compound	space group	case	method	result	measured
ordered ZnS0.5Se0.5(11-20) surface	P3m1, no. 156	5.8 Å film	HSE06@PBE	calculated band gap 3.61 eV	-
indium monophosphide	-	-	optB86b-vdW	calculated smallest direct gap 0.388 eV	band gap = 1.35 eV (cubic (-43m))
CSi7	Amm2, no. 38	neutral oxygen interstitial (O_i), 32-atom cell, C-rich	PBEsol	formation energy -3.15 eV	-
FeNi3(100) surface	I4/mmm, no. 139	3.5 Å film	PBEsol	net magnetic moment 1.28 μB/atom	-